Simulation summary

SnCdGe2Te2 (R3m), V_Te (q = 0) defect (next to 3 Sn), relative to the pure elements, supercell of 24 atoms
functional: PET-OMAD-S (machine-learned potential)
remark: doubtful: it includes the strain energy of another functional's geometry
defect formation energy: 0.74 eV

MoWGe2Si2 (Cm), V_Si (q = 0) defect (next to 5 Ge, 3 Mo and 2 W), relative to the pure elements, supercell of 36 atoms
functional: PET-MAD-S 1.6 (machine-learned potential)
defect formation energy: 1.34 eV

w-BN (P63mc), neutral N vacancy, under +1.5% of biaxial strain in the (0001) plane, 36-atom cell, B-rich
functional: MACE-MPA-0 (machine-learned potential)
defect formation energy: 4.55 eV

ordered Ge0.125Si0.875 (R3), Si_Ge (q = 0) defect, Si-rich limit, 32-atom supercell
functional: PBEsol
defect formation energy: 0.96 eV